First-principles data

Within PBE0-D3(BJ)//ωB97X-D3(BJ), an intermediate of the gas-phase ligand exchange Al(CH3)2Cl + AlI3 → Al(CH3)ClI + Al(CH3)I2 (singlet, with both the old and the new bonds) (remark: not checked against measurements) is found to have a ΔH_298 with respect to the isolated reactants of -96.0 kJ mol⁻¹.
Within r2SCAN, wurtzite GaN co-doped with Zn (33.3% of cation sites) and Ta (16.7% of cation sites) (stress-free, one quasi-random Ga24Zn16Ta8N48 cell) (remark: not checked against measurements) is found to have an a-axis lattice constant of 3.267 Å and a c-axis length of 5.224 Å.
the process GaBr3(g) + e⁻ → GaBr2(g) + Br⁺(g) + 2e⁻ was studied in CCSD(T)//ωB97X-D3(BJ) (remark: not checked against measurements), where its thermodynamic threshold energy at 0 K equals 15.19 eV.
The reaction Cl* + H* → HCl(g) (recombinative desorption) at the two atoms of one dimer (Si-Cl and Si-H) on otherwise H-covered Si(001)-2×1, with one P atom just under the site (2.36 nm² cell) was studied in transition-state theory on rev-vdW-DF2//r2SCAN+rVV10 (remark: r2SCAN+rVV10 missed its lab check on barriers), where its log10 of the rate constant in s⁻¹ at 400 °C equals -0.1, its log10 of the rate constant in s⁻¹ at 600 °C equals 3.1, its log10 of the rate constant in s⁻¹ at 800 °C equals 5.2 and its log10 of the rate constant in s⁻¹ at 1000 °C equals 6.6.
Within B2GP-PLYP-D3(BJ)//ωB97X-D3(BJ), the ionizing electron–CF3SF5 collision producing SF5 + CF3⁺ + 2e in the gas phase (parent molecule: trifluoromethylsulfur pentafluoride) (remark: not checked against measurements) is found to have a thermodynamic threshold energy at 0 K of 11.70 eV.
C replacing Nb (C_Nb) in trigonal LiNbO3 (in the growth that favours it most, with chemical potentials relative to the elements of -2.35 eV for C and -7.45 eV for Nb) was studied in r2SCAN with HSE06 band edges (remark: not checked against measurements), where its ΔE_f(q = +3) with the Fermi energy at the VBM equals -1.66 eV, its ΔE_f(q = +2) with the Fermi energy at the VBM equals 0.01 eV, its ΔE_f(q = +1) with the Fermi energy at the VBM equals 2.03 eV, its ΔE_f(q = -1) with the Fermi energy at the VBM equals 4.53 eV and its formation energy with the Fermi level at midgap equals 2.02 eV.
The reaction Si-O + H2O → Si-OH + H-O of one molecule with one Si-O bond in amorphous Hf2Si2O5N2 (at one 1.7 Å bond picked as typical, with the attacked Si bonded to 3 O and 1 N, and the leaving O to 2 Si and 1 Hf at angles of 121° and 127° to the bond) was studied in PBE0-D3(BJ) on r2SCAN+rVV10 geometries (remark: a learned potential made the glass), where its theoretical zone-center band gap of the bare supercell before adding the molecule equals 4.96 eV, its theoretical zone-center band gap of the supercell with the intact molecule next to the reaction site equals 5.01 eV, its theoretical transition-state band gap at Γ equals 4.97 eV and its theoretical zone-centre energy gap of the cell at the product geometry equals 4.92 eV.
the fifth transition state in the aqueous cleavage of the Si-O bond of SiF3-OGe(OH)3 (a cluster model of SiGe's oxide) by H3PO4 (3 further explicit waters, etchant at 1 mol/L, associative path; at this point: Si-O breaks) was studied in B3LYP-D4/C-PCM, where its distance between the central Si and the leaving O equals 3.095 Å and its imaginary-mode frequency ν_i (magnitude) equals 33 cm-1.